* Mo3Al8 (space group C2/m), (100) surface, 4.5 Å film: DFT-r2SCAN work function 4.04 eV
* Ru3Pt2Ni(010) surface (space group Cm, #8), 5.4 Å film: DFT-r2SCAN (remark: doubtful) surface energy 2.62 J/m2
* Mn5Fe2Ni3(110) surface (space group P4/mmm, #123), 8.0 Å film: DFT-r2SCAN work function 4.42 eV
* CaYAuAg (space group F-43m), neutral Ag-on-Au antisite, 32-atom cell, from the pure elements: DFT-r2SCAN formation energy 1.17 eV
* PdNi7Ge4 (space group Pm, #6), Cu_Ni center (site 2 of 7), 1 in 14: r2SCAN+rVV10 density of states within about 0.4 eV of the Fermi level 0.427 states/eV per atom
* Rh2Te (space group P31m): DFT-HSE06 density of states within about 0.4 eV of the Fermi level 0.382 states/eV per atom
* CdHg2Zn2Te5(010) surface (space group R3m, #160), 8.9 Å film: DFT (LDA) electron affinity 4.30 eV
* Ag2CdSiSSe3(010) surface (space group Cm, #8), 12.2 Å film: DFT-HSE06 surface energy 0.35 J/m2
* Hf2Ge(101) surface (space group I4/mcm, #140), 4.1 Å film: DFT-r2SCAN work function 3.72 eV
* SrAg2SbAs(100) surface (space group P4/nmm, #129), 11.5 Å film: HISS (remark: doubtful: it includes the strain energy of another functional's geometry) surface energy 0.64 J/m2
* YGeBi(001) surface (space group Cmcm, #63), 6.2 Å film: r2SCAN+rVV10+SOC (remark: doubtful) density of states within about 0.2 eV of the Fermi level 0.618 states/eV per atom
* ScNiP(001) surface (space group Pnma, #62), 3.5 Å film: DFT-r2SCAN work function 2.68 eV